DFT results

C8H18ClLiN2O4 [Fdd2] by r2SCAN+rVV10 → phonon contribution to the Helmholtz free energy (T = 50 K) 225 meV atom⁻¹, phonon contribution to the Helmholtz free energy (T = 100 K) 224 meV atom⁻¹, phonon contribution to the Helmholtz free energy (T = 200 K) 218 meV atom⁻¹, phonon contribution to the Helmholtz free energy (T = 298 K) 208 meV atom⁻¹, phonon contribution to the Helmholtz free energy (T = 600 K) 161 meV atom⁻¹, phonon contribution to the Helmholtz free energy (T = 1000 K) 64 meV atom⁻¹
Pd(SeO3)2 [P2_1/c, #14] by DFT-r2SCAN → phonon contribution to the Helmholtz free energy (T = 50 K) 72 meV atom⁻¹, phonon contribution to the Helmholtz free energy (T = 100 K) 71 meV atom⁻¹, phonon contribution to the Helmholtz free energy (T = 200 K) 61 meV atom⁻¹, phonon contribution to the Helmholtz free energy (T = 298 K) 45 meV atom⁻¹, phonon contribution to the Helmholtz free energy (T = 600 K) -39 meV atom⁻¹, phonon contribution to the Helmholtz free energy (T = 1000 K) -206 meV atom⁻¹
Fe3Ge2 [R-3m, #166] by DFT-r2SCAN → phonon contribution to the Helmholtz free energy (T = 50 K) 36 meV atom⁻¹, phonon contribution to the Helmholtz free energy (T = 100 K) 34 meV atom⁻¹, phonon contribution to the Helmholtz free energy (T = 200 K) 19 meV atom⁻¹, phonon contribution to the Helmholtz free energy (T = 298 K) -6 meV atom⁻¹, phonon contribution to the Helmholtz free energy (T = 600 K) -125 meV atom⁻¹, phonon contribution to the Helmholtz free energy (T = 1000 K) -342 meV atom⁻¹
Ag3ZnF6 [P2_1/c, #14] by DFT-r2SCAN → phonon contribution to the Helmholtz free energy (T = 50 K) 34 meV atom⁻¹, phonon contribution to the Helmholtz free energy (T = 100 K) 30 meV atom⁻¹, phonon contribution to the Helmholtz free energy (T = 200 K) 10 meV atom⁻¹, phonon contribution to the Helmholtz free energy (T = 298 K) -20 meV atom⁻¹, phonon contribution to the Helmholtz free energy (T = 600 K) -155 meV atom⁻¹, phonon contribution to the Helmholtz free energy (T = 1000 K) -392 meV atom⁻¹
Ga2TiO5 [C2/c, #15] by DFT-r2SCAN → phonon contribution to the Helmholtz free energy (T = 50 K) 70 meV atom⁻¹, phonon contribution to the Helmholtz free energy (T = 100 K) 69 meV atom⁻¹, phonon contribution to the Helmholtz free energy (T = 200 K) 62 meV atom⁻¹, phonon contribution to the Helmholtz free energy (T = 298 K) 47 meV atom⁻¹, phonon contribution to the Helmholtz free energy (T = 600 K) -33 meV atom⁻¹, phonon contribution to the Helmholtz free energy (T = 1000 K) -194 meV atom⁻¹
Pb6LaO7Br [Cmcm, #63] by r2SCAN+rVV10 → phonon contribution to the Helmholtz free energy (T = 50 K) 38 meV atom⁻¹, phonon contribution to the Helmholtz free energy (T = 100 K) 33 meV atom⁻¹, phonon contribution to the Helmholtz free energy (T = 200 K) 11 meV atom⁻¹, phonon contribution to the Helmholtz free energy (T = 298 K) -20 meV atom⁻¹, phonon contribution to the Helmholtz free energy (T = 600 K) -157 meV atom⁻¹, phonon contribution to the Helmholtz free energy (T = 1000 K) -396 meV atom⁻¹
HgCdS2 [R3m] by r2SCAN+rVV10 → phonon contribution to the Helmholtz free energy (T = 50 K) 27 meV atom⁻¹, phonon contribution to the Helmholtz free energy (T = 100 K) 19 meV atom⁻¹, phonon contribution to the Helmholtz free energy (T = 200 K) -8 meV atom⁻¹, phonon contribution to the Helmholtz free energy (T = 298 K) -46 meV atom⁻¹, phonon contribution to the Helmholtz free energy (T = 600 K) -204 meV atom⁻¹, phonon contribution to the Helmholtz free energy (T = 1000 K) -474 meV atom⁻¹
C-type Pr2O3 by DFT-r2SCAN → phonon contribution to the Helmholtz free energy (T = 50 K) 51 meV atom⁻¹, phonon contribution to the Helmholtz free energy (T = 100 K) 49 meV atom⁻¹, phonon contribution to the Helmholtz free energy (T = 200 K) 38 meV atom⁻¹, phonon contribution to the Helmholtz free energy (T = 298 K) 17 meV atom⁻¹, phonon contribution to the Helmholtz free energy (T = 600 K) -84 meV atom⁻¹, phonon contribution to the Helmholtz free energy (T = 1000 K) -276 meV atom⁻¹
RbLuSe2 [R-3m] by r2SCAN+rVV10 → phonon contribution to the Helmholtz free energy (T = 50 K) 20 meV atom⁻¹, phonon contribution to the Helmholtz free energy (T = 100 K) 14 meV atom⁻¹, phonon contribution to the Helmholtz free energy (T = 200 K) -12 meV atom⁻¹, phonon contribution to the Helmholtz free energy (T = 298 K) -51 meV atom⁻¹, phonon contribution to the Helmholtz free energy (T = 600 K) -212 meV atom⁻¹, phonon contribution to the Helmholtz free energy (T = 1000 K) -486 meV atom⁻¹
anti-Th3P4-type Y4Sb3 by r2SCAN+rVV10 → phonon contribution to the Helmholtz free energy (T = 50 K) 22 meV atom⁻¹, phonon contribution to the Helmholtz free energy (T = 100 K) 16 meV atom⁻¹, phonon contribution to the Helmholtz free energy (T = 200 K) -9 meV atom⁻¹, phonon contribution to the Helmholtz free energy (T = 298 K) -46 meV atom⁻¹, phonon contribution to the Helmholtz free energy (T = 600 K) -202 meV atom⁻¹, phonon contribution to the Helmholtz free energy (T = 1000 K) -470 meV atom⁻¹
Ca5Al2Si2N8 [Pbcn, #60] by DFT-r2SCAN → phonon contribution to the Helmholtz free energy (T = 50 K) 78 meV atom⁻¹, phonon contribution to the Helmholtz free energy (T = 100 K) 77 meV atom⁻¹, phonon contribution to the Helmholtz free energy (T = 200 K) 71 meV atom⁻¹, phonon contribution to the Helmholtz free energy (T = 298 K) 57 meV atom⁻¹, phonon contribution to the Helmholtz free energy (T = 600 K) -17 meV atom⁻¹, phonon contribution to the Helmholtz free energy (T = 1000 K) -170 meV atom⁻¹
Mg2Ga2Te5 [P-3m1, #164] by r2SCAN+rVV10 → phonon contribution to the Helmholtz free energy (T = 50 K) 23 meV atom⁻¹, phonon contribution to the Helmholtz free energy (T = 100 K) 17 meV atom⁻¹, phonon contribution to the Helmholtz free energy (T = 200 K) -9 meV atom⁻¹, phonon contribution to the Helmholtz free energy (T = 298 K) -46 meV atom⁻¹, phonon contribution to the Helmholtz free energy (T = 600 K) -203 meV atom⁻¹, phonon contribution to the Helmholtz free energy (T = 1000 K) -471 meV atom⁻¹